Calculated properties

Crystal; Case; Functional; Remark; Most stable defect charge state at the valence-band edge of 4H-SiC [e]; Stable charge state at the CBM of 4H-SiC [e]
a Si vacancy with added H near the interface of nitrided SiO2 on 4H-SiC(11-20); 2.2 Å into the 4H-SiC from interface 1; HISS; "one site in one model; shallow levels aren't counted; the passivant doesn't stay bonded at the defect; the defect moves or rebonds away from this site; includes a wider rearrangement of the stack; its rebonding leaves an atom further out short of a bond; its depth differs with its charge; a broken-symmetry spin state"; 3; -3